Calculated properties

| Compound | Space group | Method | Remark | Top optical phonon [cm⁻¹] |
|---|---|---|---|---|
| InAl4As4Sb | R3m | MACE-MPA-0 (machine-learned potential) | without LO-TO splitting | 343 |